First-principles data

* amorphous SiO2 film surface with an areal OH density of 4.1/nm², reaction Ru(dmbd)(CO)3 → Ru(dmbd)(CO)2* + CO (Ru(dmbd)(CO)3 = tricarbonyl(2,3-dimethylbutadiene)ruthenium) at a full inhibitor layer of acetic acid (bound by AcOH + OH* → C2H3O2* + H2O; 3.4 per nm²), less one molecule per cell,, 1.45 nm² periodic slab model: r2SCAN+rVV10 (remark: one patch of a glass that a learned potential made; the slab has a lower form) Bader charge of the reacting O atom at the transition state -1.67 e, Bader charge of the reacting Ru atom at the transition state 0.82 e, Bader charge of the reacting C atom at the transition state 1.16 e